First-principles data

- baddeleyite-type hafnium oxide, (Mg_Hf–Nb_Hf) defect complex, charge -2, spin 1/2, about C1 symmetry, nucleus: O with 3 Hf at 2.15 to 2.25 Å and 1 Nb at 2.18 Å, 2.18 Å from the atom with the most spin: PBEsol on HSE06 geometries isotropic hyperfine interaction with the oxygen-17 nucleus 2.49 MHz, ¹⁷O dipolar hyperfine coupling T (A∥ = a_iso + 2T) -3.92 MHz, ¹⁷O nuclear quadrupole coupling e²Qq/h -1.05 MHz, N↑ − N↓ in the atom's Voronoi cell 0.039 electrons
- (110) surface of MgF2, reaction Mg* + 2 F* + CH3SH(g) → Mg vacancy + MgF(SCH3)(g) + HF(g) at a top Mg atom (originally bonded to 5 F), A = 1.58 nm² per surface cell: rev-vdW-DF2//r²SCAN+rVV10 (remark: r2SCAN+rVV10 missed its lab check on which materials etch) overall reaction energy, normalized per atom removed 6.13 eV
- NbCl5 adsorbed on the Si-terminated NbSi2(10-12) surface pre-covered by 5.2 I nm⁻², lateral cell area: 1.53 nm²: rev-vdW-DF2 shortest Cl-Si distance (adsorbate Cl, surface Si) 2.45 Å, max. Nb-Cl bond length (adsorbate) 2.53 Å
- gas-phase formation of WO(CH3)Cl3 and In(CH3)2Cl from WOCl4 and In(CH3)3 via ligand exchange: PW6B95-D3(BJ)//ωB97X-D3(BJ) (remark: not checked against measurements) ΔHr(T = 298 K) -60.1 kJ/mol